DFT results

We ran RPBE + Boltzmann transport with electron-phonon scattering on cubic Pd$_3$In [No. 221] (remark: the same calculation in r2SCAN missed its lab check) and found that its electron-phonon resistivity ρ$_e$-ph at T = 295 K is 12.2 micro-ohm cm and its electron mean free path at 295 K, ρλ/ρ$_{ph}$ is 8.55 nm.
When the gas-phase reaction e + Ga(PH$_3$) → Ga⁺ + PH$_3$ + 2e is calculated with CCSD(T)//ωB97X-D3(BJ) (remark: not checked against measurements), the reaction threshold energy from thermochemistry at 0 K is 6.13 eV.
When RuHF₄(ads) → RuF₄(ads) + H(ads) on Al-terminated RuAl(100) is calculated with harmonic transition-state theory on optB88-vdW//rev-vdW-DF2 (remark: the same calculation in rev-vdW-DF2 missed its lab check on barriers), the log10 k$_{fwd}$ (s⁻¹) at 200 °C is 6.7, the log10 k$_{fwd}$ (s⁻¹) at 300 °C is 7.8, the log10 k$_{fwd}$ (s⁻¹) at 400 °C is 8.6 and the log10 of the reverse reaction rate per site in s⁻¹ at unit coverages and 300 °C is 4.9.
When a surface Hf atom (bonded to 6 O, and to Cl of the adsorbate; 1.1 Å below the adsorbate-free surface's top heavy atom) beside reacted SiMe3Cl (split into C3H9Si (on O) and Cl (on Hf)) on bare monoclinic HfO2(001) (coverage 0.95 per nm²) is calculated with r2SCAN on r2SCAN+rVV10 geometries (remark: the surface is metastable, as it has a lower form; other products may be lower), the ground-state Bader charge of Hf is 2.60 e and the Bader charge on core-ionised Hf, counting the hole's positive charge is 2.72 e.
We ran r2SCAN on HSE06 geometries on a complex of a native O interstitial and a native O interstitial (O$_\text{i}$–O$_\text{i}$) in α-alumina (charge -1, spin 1/2, about C1 symmetry, nucleus: O with 4 Al at 1.81 to 2.03 Å, 4.05 Å from the atom with the most spin) (remark: this charge is never the stable one; in a test radical the isotropic part was over 25% off the all-electron value) and found that its isotropic hyperfine interaction with the oxygen-17 nucleus is -27.0 MHz and its anisotropic ¹⁷O hyperfine coupling constant b (A∥ = a + 2b) is -7.34 MHz.
We ran ωB97M-V//ωB97X-D3(BJ) on the exchange reaction GeCl$_4$(g) + Al(C$_2$H$_5$)$_3$(g) → GeCl$_3$CH$_2$CH$_3$(g) + Al(C$_2$H$_5$)$_2$Cl(g) (remark: not checked against measurements) and found that its H(products) − H(reactants) at 298 K is -137.5 kJ/mol, its Δ$_r$G(100 °C, 1 bar) is -143.8 kJ/mol, its Δ$_r$G(200 °C, 1 bar) is -145.5 kJ/mol, its Δ$_r$G(300 °C, 1 bar) is -147.2 kJ/mol and its Δ$_r$G(400 °C, 1 bar) is -148.9 kJ/mol.
We ran rev-vdW-DF2//r2SCAN+rVV10 on the reaction Al(CH3)3(g) + H* → Al(CH3)2* + CH4(g) (exchange with a surface group; the two bonds swap partners) at a surface C atom at a step's edge on stepped H-terminated 4H-SiC(0001) surface with bilayer-high steps (surface cell area 2.62 nm²) (remark: not checked against measurements) and found that its adsorption energy of the reactant before it reacts (negative values mean binding) is -0.46 eV, its energy of the separated products relative to the separated reactants is -0.61 eV, its energy of reaction from isolated reactants to adsorbed products, before any product desorbs is -0.73 eV and its desorption energy E$_{des}$ (gaseous product) is 0.12 eV.
We ran transition-state theory on r2SCAN+rVV10 on bis(cyclopentadienyl)dihydridomolybdenum adsorbed on bare Ru(0001) (1.01 nm² cell, gas at 10 Pa) (remark: crowded by its periodic images; the adsorbed molecule has a nearly broken bond) and found that its log10 of the equilibrium fractional coverage by the intact molecule at 250 °C, ignoring reactions is 0.0.